First-principles data

When an AcBbA BcCaB-stacked α-In2Se3 bilayer with the fourfold-coordinated sides facing inward (out-of-plane pressure of 4 GPa, stacking labeled bottom to top, anions in uppercase) is calculated with rev-vdW-DF2 with spin-orbit coupling (remark: not checked against measurements; a layer's own planes slip at some shifts, so it may keep its form only by symmetry), the mean electrostatic potential at the upper layer's atoms minus the lower's is -14.9 mV. We ran HSE06 on r2SCAN+rVV10 geometries on antiparallel bilayer SnSe2 with AbC AcB stacking (biaxial strain of +2%, stacking sequence read from the bottom up, capital letters denote anions) (remark: not checked against measurements) and found that its mean electrostatic potential at the upper layer's atoms minus the lower's is 21.1 mV. We ran HSE06 on r2SCAN+rVV10 geometries on antiparallel bilayer HfSe2 with AbC AcB stacking (biaxial strain of -4%, stacking sequence read from the bottom up, capital letters denote anions) (remark: not checked against measurements) and found that its mean electrostatic potential at the upper layer's atoms minus the lower's is 63.0 mV. We ran HSE06 on r2SCAN+rVV10 geometries on antiparallel bilayer ZrSe2 with AbC AcB stacking (out-of-plane pressure of 2 GPa, stacking labeled bottom to top, anions in uppercase) (remark: not checked against measurements) and found that its mean electrostatic potential at the upper layer's atoms minus the lower's is 55.4 mV. We ran rev-vdW-DF2 with spin-orbit coupling on an antiparallel bilayer of PtS2 in AbC AcB stacking (sites lettered from the bottom, anions in capitals) (remark: not checked against measurements) and found that its mean electrostatic potential at the upper layer's atoms minus the lower's is 100.4 mV. We ran rev-vdW-DF2 with spin-orbit coupling on a parallel bilayer of InSe in AbbA BccB stacking (at +2% biaxial strain, sites lettered from the bottom, anions in capitals) (remark: not checked against measurements) and found that its mean electrostatic potential at the upper layer's atoms minus the lower's is 1.7 mV. When an α-In2Se3-like In2S3 homobilayer in AbBcA BaCcB registry (bottom layer tetrahedral side down, top layer tetrahedral side up) (atomic planes listed from the bottom, A/B/C for anions and a/b/c for cations) is calculated with rev-vdW-DF2 with spin-orbit coupling (remark: not checked against measurements; a layer's own planes slip at some shifts, so it may keep its form only by symmetry), the mean electrostatic potential at the upper layer's atoms minus the lower's is 10.8 mV. When a parallel bilayer of GaS in AbbA BccB stacking (sites lettered from the bottom, anions in capitals) is calculated with HSE06 on r2SCAN+rVV10 geometries (remark: not checked against measurements), the mean electrostatic potential at the upper layer's atoms minus the lower's is -7.1 mV.